Compound, Symmetry, Theory, Remark, Result
Ta2WMo6, C2/m, r²SCAN, "metallic, and in good metals electrons carry most of the heat", bulk over shear modulus 2.27; longitudinal sound speed 5.70 km/s; transverse sound speed 3.00 km/s; mean sound speed 3.36 km/s; Debye temperature 396 K; minimum lattice thermal conductivity 1.0 W/(m K)
Ba3Mg3Zn8, Immm, r²SCAN, -, mean Bader basin volume (Ba) 27.3 Å³; mean Bader basin volume (Mg) 14.1 Å³; mean Bader basin volume (Zn) 26.1 Å³
Hf₂Ni₂Sn, Cmmm, r²SCAN, -, nearest neighbours (Ni–Ni) 2.45 Å; nearest neighbours (Ni–Sn) 2.56 Å; nearest neighbours (Hf–Ni) 2.66 Å
C₁₄H₁₁Br₂N, P2₁, r2SCAN+rVV10, -, bulk modulus 12 GPa
Ba₂CaSnSe₄, P2/m, r2SCAN+rVV10, -, "band centre from the valence band top (filled shells, Se 4p) -1.96 eV"
Sc₃O₃Se, R-3, HSE06, -, calculated band gap 0.70 eV
TiRh₄Zn₃, I4/mmm, r²SCAN, -, states at the Fermi level 0.45 per eV per atom
HfTi₂C, R-3m, r²SCAN, -, colour CIELAB (L*) 69; colour CIELAB (a*) 3; colour CIELAB (b*) -5; colour CIELAB (C*) 5
BaCo12B6, R-3m, r²SCAN, -, states at the Fermi level per eV per atom of its element (Ba 5d) 0.21; states at the Fermi level per eV per atom of its element (Co 3d) 0.55; states at the Fermi level per eV per atom of its element (B 2p) 0.15
MoMn₂Co, Fm-3m, r²SCAN, -, states at the Fermi level per eV per atom of its element (Mo 4d) 0.53; states at the Fermi level per eV per atom of its element (Mn 3d) 0.24; states at the Fermi level per eV per atom of its element (Co 3d) 0.29
CuPtTaO6, P42nm, r2SCAN+U, -, nearest neighbours (Pt–O) 1.95 Å; nearest neighbours (Ta–O) 1.97 Å; nearest neighbours (Cu–O) 1.98 Å
BaPt₂GaSi, P4/nmm, r²SCAN, -, resistivity times mean free path along worst axis 32.3 ×10⁻¹⁶ Ω m²